CuGa5Te8 (P-42m) by r2SCAN+rVV10 => Bader partial charge averaged over Cu sites 0.19 e, Bader partial charge averaged over Ga sites 0.67 e, Bader partial charge averaged over Te sites -0.44 e
trigonal Rh2PtGa3 (P-3m1) by r2SCAN => Bader partial charge averaged over Rh sites -0.59 e, Bader partial charge averaged over Pt sites -0.99 e, Bader partial charge averaged over Ga sites 0.72 e
monoclinic C5H6ClN3 (P21/c) by r2SCAN+rVV10 => Bader partial charge averaged over C sites 0.34 e, Bader partial charge averaged over H sites 0.25 e, Bader partial charge averaged over N sites -0.99 e, Bader partial charge averaged over Cl sites -0.26 e
monoclinic K2NaNpCl6 (P21/c) by r2SCAN+U => Bader partial charge averaged over K sites 0.88 e, Bader partial charge averaged over Na sites 0.89 e, Bader partial charge averaged over Np sites 2.10 e, Bader partial charge averaged over Cl sites -0.79 e
monoclinic IrO2F (Cc) by r2SCAN => Bader partial charge averaged over Ir sites 2.17 e, Bader partial charge averaged over O sites -0.77 e, Bader partial charge averaged over F sites -0.63 e
monoclinic Ag3SnTe2 (C2/m) by r2SCAN+rVV10 => Bader partial charge averaged over Ag sites 0.13 e, Bader partial charge averaged over Sn sites 0.44 e, Bader partial charge averaged over Te sites -0.41 e
monoclinic Bi2ZnF8 (C2/m) by r2SCAN => Bader partial charge averaged over Bi sites 2.29 e, Bader partial charge averaged over Zn sites 1.55 e, Bader partial charge averaged over F sites -0.77 e
triclinic Mg4GaSn2 (P1) by r2SCAN => Bader partial charge averaged over Mg sites 1.46 e, Bader partial charge averaged over Ga sites -2.25 e, Bader partial charge averaged over Sn sites -1.79 e
ScPtGa (Pnma) by r2SCAN => Bader partial charge averaged over Sc sites 1.65 e, Bader partial charge averaged over Pt sites -1.83 e, Bader partial charge averaged over Ga sites 0.18 e
tetragonal Ca2ZrPt4Ga3 (P-4m2) by r2SCAN => Bader partial charge averaged over Ca sites 1.44 e, Bader partial charge averaged over Zr sites 1.62 e, Bader partial charge averaged over Pt sites -1.35 e, Bader partial charge averaged over Ga sites 0.30 e
tetragonal Pt6ZnGa (P4/mmm) by r2SCAN => Bader partial charge averaged over Pt sites -0.30 e, Bader partial charge averaged over Zn sites 0.81 e, Bader partial charge averaged over Ga sites 1.00 e
monoclinic C16H21NO2 (P21) by r2SCAN+rVV10 => Bader partial charge averaged over C sites 0.18 e, Bader partial charge averaged over H sites 0.03 e, Bader partial charge averaged over O sites -1.17 e, Bader partial charge averaged over N sites -1.25 e
monoclinic Na2Cu2Se3 (C2/m) by r2SCAN => Bader partial charge averaged over Na sites 0.86 e, Bader partial charge averaged over Cu sites 0.42 e, Bader partial charge averaged over Se sites -0.85 e
tetragonal LaNiAgSi2 (P4/nmm) by r2SCAN => Bader partial charge averaged over La sites 1.53 e, Bader partial charge averaged over Ni sites -0.73 e, Bader partial charge averaged over Ag sites -0.36 e, Bader partial charge averaged over Si sites -0.22 e
monoclinic Rb3LiTl4Br8 (C2/m) by r2SCAN+rVV10 => Bader partial charge averaged over Rb sites 0.82 e, Bader partial charge averaged over Li sites 0.94 e, Bader partial charge averaged over Tl sites 0.67 e, Bader partial charge averaged over Br sites -0.76 e
orthorhombic Gd7YO12 (I212121) by r2SCAN => Bader partial charge averaged over Gd sites 2.12 e, Bader partial charge averaged over Y sites 2.21 e, Bader partial charge averaged over O sites -1.42 e